Computed values

Calculations on a surface Mo atom (bonded to 10 Mo, and to S of the adsorbate; 0.1 Å above the adsorbate-free surface's top heavy atom) beside reacted MeSO3H (split into CH3OS (on Mo), O (on Mo) and OH (on Mo)) on Mo(110) (clean surface) (adsorption density 0.89 nm⁻²) with r2SCAN ΔSCF on r2SCAN+rVV10 geometries (remark: its lab check passed, but had no case like this; other products may be lower) yield a core-level Mo 3d5/2 binding energy (from the Fermi level, calibrated to one measured line) of 227.68 eV, a core-level Mo 3d5/2 binding-energy shift (relative to the substrate's own line) of -0.22 eV, an initial-state part of the Mo 3d5/2 shift (relative to the substrate's own line) of -0.13 eV and a final-state (screening) part of the Mo 3d5/2 shift (relative to the substrate's own line) of -0.09 eV.